Computed values

the reaction Ni(CH2CHCH2)Cp(g) + 2 SiH3Cl(g) → NiSi2(s) + 4 C2H2(g) + 3 H2(g) + 2 HCl(g); optB88-vdW//rev-vdW-DF2 (remark: this method missed its lab check, putting depositions too far uphill); reaction energy (electronic): 8.38 eV; thermodynamic driving force as ΔG of reaction at 200 °C, each gas at 1 bar: 3.82 eV; thermodynamic driving force as ΔG of reaction at 300 °C, each gas at 1 bar: 2.99 eV; thermodynamic driving force as ΔG of reaction at 400 °C, each gas at 1 bar: 2.16 eV
reaction 3 Mo(PF3)6(g) + SiCl4(g) + 2 H2(g) → Mo3Si(s) + 18 PF3(g) + 4 HCl(g); RPBE//rev-vdW-DF2 (remark: this method missed its lab check, putting depositions too far uphill); reaction energy (electronic): 7.04 eV; thermodynamic driving force as ΔG of reaction at 200 °C, each gas at 1 bar: -6.92 eV; thermodynamic driving force as ΔG of reaction at 300 °C, each gas at 1 bar: -9.57 eV; thermodynamic driving force as ΔG of reaction at 400 °C, each gas at 1 bar: -12.15 eV
the reaction 2 Ni(PF3)4(g) + SiCl4(g) + 2 H2(g) → Ni2Si(s) + 8 PF3(g) + 4 HCl(g); r2SCAN+rVV10//rev-vdW-DF2 (remark: this method missed its lab check, putting depositions too far uphill); reaction energy (electronic): 6.83 eV; thermodynamic driving force as ΔG of reaction at 200 °C, each gas at 1 bar: 1.00 eV; thermodynamic driving force as ΔG of reaction at 300 °C, each gas at 1 bar: -0.10 eV; thermodynamic driving force as ΔG of reaction at 400 °C, each gas at 1 bar: -1.19 eV
reaction 5 Al(N(CH3)2)3(g) + TiCpCl3(g) → TiAl2(s) + 3 AlCl(g) + 15 CH3NCH2(g) + 5/2 C2H2(g) + 15/2 H2(g); RPBE//rev-vdW-DF2 (remark: this method missed its lab check, putting depositions too far uphill); reaction energy (electronic): 26.49 eV; thermodynamic driving force as ΔG of reaction at 200 °C, each gas at 1 bar: 7.41 eV; thermodynamic driving force as ΔG of reaction at 300 °C, each gas at 1 bar: 4.06 eV; thermodynamic driving force as ΔG of reaction at 400 °C, each gas at 1 bar: 0.70 eV
reaction MoH2Cp2(g) + 2 CH3CH(CH3)OH(g) → Mo(s) + 2 cyclo[CH2CH2CH2CHCH](g) + 2 CH3C(CH3)O(g); r2SCAN+rVV10//rev-vdW-DF2 (remark: this method missed its lab check, putting depositions too far uphill); reaction energy (electronic): -0.61 eV; thermodynamic driving force as ΔG of reaction at 200 °C, each gas at 1 bar: -1.56 eV; thermodynamic driving force as ΔG of reaction at 300 °C, each gas at 1 bar: -1.77 eV; thermodynamic driving force as ΔG of reaction at 400 °C, each gas at 1 bar: -1.98 eV
reaction Ir(C2H4)2(acac)(g) + 23/2 N2O(g) → Ir(s) + 2 C2H4(g) + 5 CO2(g) + 23/2 N2(g) + 7/2 H2O(g), acac: acetylacetonate; r2SCAN+rVV10//rev-vdW-DF2 (remark: this method missed its lab check, putting depositions too far uphill); reaction energy (electronic): -28.09 eV; thermodynamic driving force as ΔG of reaction at 200 °C, each gas at 1 bar: -35.57 eV; thermodynamic driving force as ΔG of reaction at 300 °C, each gas at 1 bar: -36.98 eV; thermodynamic driving force as ΔG of reaction at 400 °C, each gas at 1 bar: -38.41 eV
reaction Rh(CH2CHCHCH2)Cp(g) + 18 H2O(g) → Rh(s) + 9 CO2(g) + 47/2 H2(g); r2SCAN+rVV10//rev-vdW-DF2 (remark: this method missed its lab check, putting depositions too far uphill); reaction energy (electronic): 8.80 eV; thermodynamic driving force as ΔG of reaction at 200 °C, each gas at 1 bar: -2.00 eV; thermodynamic driving force as ΔG of reaction at 300 °C, each gas at 1 bar: -3.40 eV; thermodynamic driving force as ΔG of reaction at 400 °C, each gas at 1 bar: -4.87 eV
reaction Co(CH2CHCH2)(CO)3(g) + Al(C2H5)3(g) → CoAl(s) + 9/2 C2H4(g) + 3 CO(g) + H2(g); r2SCAN+rVV10//rev-vdW-DF2 (remark: this method missed its lab check, putting depositions too far uphill); reaction energy (electronic): 4.61 eV; thermodynamic driving force as ΔG of reaction at 200 °C, each gas at 1 bar: -0.15 eV; thermodynamic driving force as ΔG of reaction at 300 °C, each gas at 1 bar: -1.02 eV; thermodynamic driving force as ΔG of reaction at 400 °C, each gas at 1 bar: -1.88 eV
the reaction Ru(CH2CHCH2)2(cod)(g) + 3 CH3CH(CH3)OH(g) → Ru(s) + 3 CH3C(CH3)O(g) + 14/3 CH3CHCH2(g), cod: 1,5-cyclooctadiene; optB88-vdW//rev-vdW-DF2 (remark: this method missed its lab check, putting depositions too far uphill); reaction energy (electronic): 0.65 eV; thermodynamic driving force as ΔG of reaction at 200 °C, each gas at 1 bar: -3.68 eV; thermodynamic driving force as ΔG of reaction at 300 °C, each gas at 1 bar: -4.50 eV; thermodynamic driving force as ΔG of reaction at 400 °C, each gas at 1 bar: -5.30 eV
the reaction 2 IrCp(CO)2(g) + 11 AlH3(N(CH3)3)(g) → Ir2Al9(s) + 2 AlCp(g) + 11 N(CH3)3(g) + 4 CO(g) + 33/2 H2(g); r2SCAN+rVV10//rev-vdW-DF2 (remark: this method missed its lab check, putting depositions too far uphill); reaction energy (electronic): -0.97 eV; thermodynamic driving force as ΔG of reaction at 200 °C, each gas at 1 bar: -13.85 eV; thermodynamic driving force as ΔG of reaction at 300 °C, each gas at 1 bar: -16.32 eV; thermodynamic driving force as ΔG of reaction at 400 °C, each gas at 1 bar: -18.82 eV
the reaction 4 PtSi(s) + PtCl2(CO)2(g) → 5/2 Pt2Si(s) + SiO2(s) + 2 C(s) + 1/2 SiCl4(g); optB88-vdW//rev-vdW-DF2 (remark: this method missed its lab check, putting depositions too far uphill); reaction energy (electronic): -7.96 eV; thermodynamic driving force as ΔG of reaction at 200 °C, each gas at 1 bar: -6.94 eV; thermodynamic driving force as ΔG of reaction at 300 °C, each gas at 1 bar: -6.74 eV; thermodynamic driving force as ΔG of reaction at 400 °C, each gas at 1 bar: -6.54 eV
reaction AlH3(N(CH3)3)(g) → AlN(s) + 3 CH4(g); optB88-vdW//rev-vdW-DF2 (remark: this method missed its lab check, putting depositions too far uphill); reaction energy (electronic): -4.94 eV; thermodynamic driving force as ΔG of reaction at 200 °C, each gas at 1 bar: -6.04 eV; thermodynamic driving force as ΔG of reaction at 300 °C, each gas at 1 bar: -6.27 eV; thermodynamic driving force as ΔG of reaction at 400 °C, each gas at 1 bar: -6.50 eV
reaction Ni(CH2CHCH2)2(g) → Ni(s) + CH3CHCH2(g) + CH2CCH2(g); rev-vdW-DF2 (remark: this method missed its lab check, putting depositions too far uphill); reaction energy (electronic): 0.23 eV; thermodynamic driving force as ΔG of reaction at 200 °C, each gas at 1 bar: -0.68 eV; thermodynamic driving force as ΔG of reaction at 300 °C, each gas at 1 bar: -0.86 eV; thermodynamic driving force as ΔG of reaction at 400 °C, each gas at 1 bar: -1.04 eV
reaction 3/2 MoSi2(s) + MoF6(g) → 1/2 Mo5Si3(s) + 3/2 SiF4(g); RPBE//rev-vdW-DF2 (remark: this method missed its lab check, putting depositions too far uphill); reaction energy (electronic): -5.25 eV; thermodynamic driving force as ΔG of reaction at 200 °C, each gas at 1 bar: -5.61 eV; thermodynamic driving force as ΔG of reaction at 300 °C, each gas at 1 bar: -5.68 eV; thermodynamic driving force as ΔG of reaction at 400 °C, each gas at 1 bar: -5.76 eV
net ALD reaction Ni(PF3)4(g) + 1/3 Si3H8(g) → NiSi(s) + 4/3 H2(g) + 4 PF3(g); r2SCAN+rVV10//rev-vdW-DF2 (remark: this method missed its lab check, putting depositions too far uphill); reaction energy (electronic): 1.44 eV; thermodynamic driving force as ΔG of reaction at 200 °C, each gas at 1 bar: -1.55 eV; thermodynamic driving force as ΔG of reaction at 300 °C, each gas at 1 bar: -2.11 eV; thermodynamic driving force as ΔG of reaction at 400 °C, each gas at 1 bar: -2.65 eV
reaction Co(iPr-dad)2(g) + 2 SiH4(g) → CoSi2(s) + 4 CH3CHCH2(g) + 4 HCN(g) + 6 H2(g), iPr-dad: 1,4-diisopropyl-1,4-diazabutadiene; optB88-vdW//rev-vdW-DF2 (remark: this method missed its lab check, putting depositions too far uphill); reaction energy (electronic): 6.49 eV; thermodynamic driving force as ΔG of reaction at 200 °C, each gas at 1 bar: -2.67 eV; thermodynamic driving force as ΔG of reaction at 300 °C, each gas at 1 bar: -4.33 eV; thermodynamic driving force as ΔG of reaction at 400 °C, each gas at 1 bar: -5.99 eV
reaction Nb(N(CH3)2)5(g) + 2 SiCl4(g) + 3/2 H2(g) → NbSi2(s) + 5 HCN(g) + 5 CH4(g) + 8 HCl(g); r2SCAN+rVV10//rev-vdW-DF2 (remark: this method missed its lab check, putting depositions too far uphill); reaction energy (electronic): 12.42 eV; thermodynamic driving force as ΔG of reaction at 200 °C, each gas at 1 bar: 1.55 eV; thermodynamic driving force as ΔG of reaction at 300 °C, each gas at 1 bar: -0.45 eV; thermodynamic driving force as ΔG of reaction at 400 °C, each gas at 1 bar: -2.44 eV
the reaction 27 Mo(s) + MoH2(EtCp)2(g) → 14 Mo2C(s) + 10 H2(g); RPBE//rev-vdW-DF2 (remark: this method missed its lab check, putting depositions too far uphill); reaction energy (electronic): -3.72 eV; thermodynamic driving force as ΔG of reaction at 200 °C, each gas at 1 bar: -11.09 eV; thermodynamic driving force as ΔG of reaction at 300 °C, each gas at 1 bar: -12.13 eV; thermodynamic driving force as ΔG of reaction at 400 °C, each gas at 1 bar: -13.21 eV
reaction 12 CoSi2(s) + Co(Me-amd)2(g) → Si3N4(s) + 13 CoSi(s) + 8 SiC(s) + 9 H2(g), Me-amd: N,N'-dimethylacetamidinate; RPBE//rev-vdW-DF2 (remark: this method missed its lab check, putting depositions too far uphill); reaction energy (electronic): -7.06 eV; thermodynamic driving force as ΔG of reaction at 200 °C, each gas at 1 bar: -12.00 eV; thermodynamic driving force as ΔG of reaction at 300 °C, each gas at 1 bar: -12.64 eV; thermodynamic driving force as ΔG of reaction at 400 °C, each gas at 1 bar: -13.27 eV
reaction 6 Al(C2H5)3(g) + 1/2 [ScBr3]2(g) → Al3Sc(s) + 3 Al(C2H5)2Br(g) + 6 C2H4(g) + 6 C2H6(g); r2SCAN+rVV10//rev-vdW-DF2 (remark: this method missed its lab check, putting depositions too far uphill); reaction energy (electronic): 0.92 eV; thermodynamic driving force as ΔG of reaction at 200 °C, each gas at 1 bar: -4.23 eV; thermodynamic driving force as ΔG of reaction at 300 °C, each gas at 1 bar: -5.24 eV; thermodynamic driving force as ΔG of reaction at 400 °C, each gas at 1 bar: -6.22 eV
reaction 2 Ru(dmbd)(CO)3(g) + 3 SiH4(g) → Ru2Si3(s) + 6 C2H2(g) + 6 CO(g) + 10 H2(g), dmbd: 2,3-dimethylbutadiene; rev-vdW-DF2 (remark: this method missed its lab check, putting depositions too far uphill); reaction energy (electronic): 17.52 eV; thermodynamic driving force as ΔG of reaction at 200 °C, each gas at 1 bar: 4.51 eV; thermodynamic driving force as ΔG of reaction at 300 °C, each gas at 1 bar: 2.19 eV; thermodynamic driving force as ΔG of reaction at 400 °C, each gas at 1 bar: -0.14 eV
reaction 7 AlH3(N(CH3)3)(g) + TiI4(g) → Al3Ti(s) + 4 AlH2I(g) + 7 N(CH3)3(g) + 13/2 H2(g); RPBE//rev-vdW-DF2 (remark: this method missed its lab check, putting depositions too far uphill); reaction energy (electronic): 0.90 eV; thermodynamic driving force as ΔG of reaction at 200 °C, each gas at 1 bar: -5.65 eV; thermodynamic driving force as ΔG of reaction at 300 °C, each gas at 1 bar: -6.88 eV; thermodynamic driving force as ΔG of reaction at 400 °C, each gas at 1 bar: -8.12 eV
reaction 23 Mo(s) + Mo(N(CH3)2)4(g) → 8 Mo2C(s) + 4 Mo2N(s) + 12 H2(g); optB88-vdW//rev-vdW-DF2 (remark: this method missed its lab check, putting depositions too far uphill); reaction energy (electronic): -6.14 eV; thermodynamic driving force as ΔG of reaction at 200 °C, each gas at 1 bar: -14.99 eV; thermodynamic driving force as ΔG of reaction at 300 °C, each gas at 1 bar: -16.25 eV; thermodynamic driving force as ΔG of reaction at 400 °C, each gas at 1 bar: -17.55 eV
reaction TaF5(g) + 5 AlCl3(g) + 5/2 H2(g) → Ta(s) + 5 AlCl2F(g) + 5 HCl(g); r2SCAN+rVV10//rev-vdW-DF2 (remark: this method missed its lab check, putting depositions too far uphill); reaction energy (electronic): 4.46 eV; thermodynamic driving force as ΔG of reaction at 200 °C, each gas at 1 bar: 3.17 eV; thermodynamic driving force as ΔG of reaction at 300 °C, each gas at 1 bar: 2.90 eV; thermodynamic driving force as ΔG of reaction at 400 °C, each gas at 1 bar: 2.63 eV
reaction 3 Rh(acac)3(g) + 4 SiH4(g) → Rh3Si4(s) + 9 CH3CCH(g) + 63/8 CH2CO(g) + 9/4 CO2(g) + 8 H2(g) + 45/8 H2O(g), acac: acetylacetonate; r2SCAN+rVV10//rev-vdW-DF2 (remark: this method missed its lab check, putting depositions too far uphill); reaction energy (electronic): 24.98 eV; thermodynamic driving force as ΔG of reaction at 200 °C, each gas at 1 bar: 3.06 eV; thermodynamic driving force as ΔG of reaction at 300 °C, each gas at 1 bar: -1.01 eV; thermodynamic driving force as ΔG of reaction at 400 °C, each gas at 1 bar: -5.08 eV
reaction 23/2 NiAl(s) + Ni(iPr-dad)2(g) → 5/2 Ni5Al3(s) + 4 AlN(s) + 8 C(s) + 8 CH4(g), iPr-dad: 1,4-diisopropyl-1,4-diazabutadiene; RPBE//rev-vdW-DF2 (remark: this method missed its lab check, putting depositions too far uphill); reaction energy (electronic): -11.98 eV; thermodynamic driving force as ΔG of reaction at 200 °C, each gas at 1 bar: -16.54 eV; thermodynamic driving force as ΔG of reaction at 300 °C, each gas at 1 bar: -17.35 eV; thermodynamic driving force as ΔG of reaction at 400 °C, each gas at 1 bar: -18.14 eV
reaction Ru(C6H6)(chd)(g) + 2 SiHCl3(g) → RuSi(s) + 2 C6H6(g) + SiCl4(g) + H2(g) + 2 HCl(g), chd: 1,3-cyclohexadiene; RPBE//rev-vdW-DF2 (remark: this method missed its lab check, putting depositions too far uphill); reaction energy (electronic): -1.01 eV; thermodynamic driving force as ΔG of reaction at 200 °C, each gas at 1 bar: -3.08 eV; thermodynamic driving force as ΔG of reaction at 300 °C, each gas at 1 bar: -3.46 eV; thermodynamic driving force as ΔG of reaction at 400 °C, each gas at 1 bar: -3.83 eV
reaction 11/4 IrSi(s) + Ir(CH2CHCH2)(CO)3(g) → 5/4 Ir3Si(s) + 3/2 SiO2(s) + 19/4 C(s) + 5/4 CH4(g); optB88-vdW//rev-vdW-DF2 (remark: this method missed its lab check, putting depositions too far uphill); reaction energy (electronic): -9.25 eV; thermodynamic driving force as ΔG of reaction at 200 °C, each gas at 1 bar: -8.44 eV; thermodynamic driving force as ΔG of reaction at 300 °C, each gas at 1 bar: -8.28 eV; thermodynamic driving force as ΔG of reaction at 400 °C, each gas at 1 bar: -8.11 eV
reaction 1/2 NiSi(s) + SiH2I2(g) → 1/2 NiSi2(s) + 1/2 SiI4(g) + H2(g); r2SCAN+rVV10//rev-vdW-DF2 (remark: not checked against measurements); reaction energy (electronic): -0.12 eV; thermodynamic driving force as ΔG of reaction at 200 °C, each gas at 1 bar: -0.30 eV; thermodynamic driving force as ΔG of reaction at 300 °C, each gas at 1 bar: -0.33 eV; thermodynamic driving force as ΔG of reaction at 400 °C, each gas at 1 bar: -0.36 eV
deposition of TiSi2(s) from Ti(C6H6)2(g) and 2 SiH2I2(g), releasing 2 C6H6(g) and 4 HI(g); r2SCAN+rVV10//rev-vdW-DF2 (remark: this method missed its lab check, putting depositions too far uphill); reaction energy (electronic): 1.00 eV; thermodynamic driving force as ΔG of reaction at 200 °C, each gas at 1 bar: -0.87 eV; thermodynamic driving force as ΔG of reaction at 300 °C, each gas at 1 bar: -1.23 eV; thermodynamic driving force as ΔG of reaction at 400 °C, each gas at 1 bar: -1.59 eV
reaction 10/13 Al3Ta(s) + Ta(CH3)3Cl2(g) → 0.4103 Al4C3(s) + 2/3 AlCl3(s) + 23/13 TaC(s) + 9/2 H2(g); r2SCAN+rVV10//rev-vdW-DF2 (remark: this method missed its lab check, putting depositions too far uphill); reaction energy (electronic): -2.38 eV; thermodynamic driving force as ΔG of reaction at 200 °C, each gas at 1 bar: -4.56 eV; thermodynamic driving force as ΔG of reaction at 300 °C, each gas at 1 bar: -4.84 eV; thermodynamic driving force as ΔG of reaction at 400 °C, each gas at 1 bar: -5.14 eV
reaction Ni(PF3)4(g) + Al(C2H5)3(g) → NiAl(s) + 4 PF3(g) + 3 C2H4(g) + 3/2 H2(g); rev-vdW-DF2 (remark: this method missed its lab check, putting depositions too far uphill); reaction energy (electronic): 3.25 eV; thermodynamic driving force as ΔG of reaction at 200 °C, each gas at 1 bar: -1.79 eV; thermodynamic driving force as ΔG of reaction at 300 °C, each gas at 1 bar: -2.70 eV; thermodynamic driving force as ΔG of reaction at 400 °C, each gas at 1 bar: -3.60 eV